P63mc phase of GaN incorporating 2.7×10²¹ Al atoms per cm³ in place of 6.25% of its Ga atoms, periodic array of neutral dopants, at the undoped r2SCAN lattice, no spin-orbit coupling; TASK on r2SCAN geometries (remark: not checked against measurements); host-band free-carrier density normalised to the dopant density: 0.00
4H-SiC (P63mc) with V on 2.78% of the Si sites (1.3×10²¹ cm⁻³), periodic array of neutral dopants, site beside 4 C (quasi-cubic), at the undoped r2SCAN lattice, site symmetry m, no spin-orbit coupling; LAK on r2SCAN geometries (remark: not checked against measurements; another form is close in energy, and other methods may prefer it; one dopant per cell can't show mixed charge states); host-band free-carrier density normalised to the dopant density: 0.00